Calculated properties

[DFT (r2SCAN)] InGaZnO4 (amorphous, low density, 4.75 g/cm³), In atom (bonded to 6 O; 3.81 Å from the defect) at an O vacancy holding one H (charge +1; as H on metal; the missing O was bonded to 2 Ga and 1 Zn; nearest metals Ga at 1.7 Å, Ga at 1.9 Å, Zn at 2.3 Å, Ga at 3.6 Å and In at 3.8 Å) (remark: not checked against measurements; a learned potential made the glass; without the cell's charged background, about 0.2 eV higher per unit of positive charge; with the core hole its sign may differ): initial-state In 1s core-level shift (CLS) from the mean In binding energy in the defect-free film = 0.12 eV, change in the atom's initial-state In 1s binding energy on introducing the defect = 0.02 eV